| Crystal | Symmetry | Case | Method | Remark | Electron effective mass [m_e] |
|---|---|---|---|---|---|
| Ba1 O6 Sb1 Sc1 Sr1 | R3 | - | HSE06 | - | 0.58 |
| magnesium mercury zinc telluride (MgHgZnTe<sub>3</sub>) | Imm2 | - | HSE06 | - | 0.11 |
| Hf1 O4 Si1 | Cmmm | (010) biaxial strain, ε<sub>∥</sub> = +2.4%, ε<sub>⊥</sub> = 0 | r2SCAN | - | 0.50 |
| C4 Cl3 Co1 O4 Si1 | R3 | at p = 4.5 GPa | rVV10 | - | 2.92 |
| magnesium lead chloride (Mg<sub>2</sub>PbCl<sub>6</sub>) | P-31m | - | LDA | - | 0.81 |
| ordered CsCuCdSe<sub>1.5</sub>S<sub>0.5</sub> | Cm | +0.75% axial strain in the [100] direction | HSE06 | - | 0.28 |
| cesium copper fluoride (CsCuF<sub>6</sub>) | R-3 | +0.5% (10-10) biaxial strain | HSE06 | - | 3.44 |
| ordered Sc<sub>2</sub>Se<sub>0.5</sub>S<sub>0.5</sub>Te<sub>2</sub> | Pm | - | rev-vdW-DF2 | - | 0.48 |
| CaAg2S2 | P-3m1 | at 20 GPa | HSE03 | - | 0.24 |
| MgZn4Se4Te | Imm2 | -1.2% biaxial strain in the (001) plane | r2SCAN | - | 0.14 |
| C<sub>18</sub>H<sub>24</sub>N<sub>2</sub>O<sub>4</sub> | P-1 | at p = 2 GPa | GLLB-SC | doubtful | 1.26 |
| C<sub>16</sub>H<sub>24</sub>B<sub>2</sub>P<sub>2</sub> | P-1 | - | GLLB-SC | - | 2.53 |
| Ca1 H1 Hg1 P1 | R-3m | - | HSE06 | doubtful | 0.22 |
| C<sub>26</sub>H<sub>17</sub>F<sub>2</sub>NO<sub>4</sub> | P-1 | - | LDA | doubtful | 5.40 |
| magnesium lead sulfide (MgPb<sub>3</sub>S<sub>4</sub>) | C2/m | - | HSE06 | - | 0.26 |
| thallium gallium telluride (TlGaTe<sub>2</sub>) | Ama2 | - | LDA | - | 0.47 |
| gold rhodium oxide (AuRhO<sub>2</sub>) | P6<sub>3</sub>/mmc | - | PBEsol | doubtful: the gap is so narrow that the bands may be inverted | 0.50 |
| BaMgO2 | P4/nmm | - | BEEF-vdW | - | 0.55 |
| Ba1 I1 Lu1 O6 | P312 | - | WC | - | 0.59 |
| Ge1 P6 Si2 Zn3 | C2 | - | r2SCAN | - | 0.22 |
| ordered PbMg<sub>2</sub>S<sub>0.5</sub>Se<sub>2.5</sub> | P3m1 | - | PBEsol | - | 0.76 |
| Br3 Cl1 H2 Sc2 | P3m1 | - | LDA | - | 1.67 |
| Ge1 O6 Pb1 Te1 | P312 | - | PBEsol | - | 0.41 |
| Li3 Nb1 S2 Se2 | Cmm2 | - | r2SCAN | - | 1.77 |
| C14H8S6 | P21/c | at 2 GPa | vdW-DF-cx | - | 1.88 |
| rubidium yttrium thallium selenide (RbY<sub>2</sub>TlSe<sub>4</sub>) | P-6m2 | +1% (11-20) biaxial strain | HSE06 | doubtful | 0.71 |
| Ti2Pd2GaSb | Ama2 | at 2.5 GPa | r2SCAN | doubtful | 1.11 |
| Ac2 Bi1 K2 Li4 Sb3 | Cm | - | r2SCAN | doubtful | 0.62 |
| C<sub>28</sub>H<sub>18</sub>P<sub>6</sub> | P-1 | - | rVV10 | doubtful: it relaxed to a cell whose proportions differ from the given one's by over 8% | 0.57 |
| Al1 In1 Se1 Te3 Zn1 | P1 | - | PBEsol | doubtful | 0.13 |
| Co1 P1 S1 | Pmn2<sub>1</sub> | - | mBJ | - | 0.83 |
| Cd1 K2 Se4 Si1 | I-42m | - | MS0 | - | 0.25 |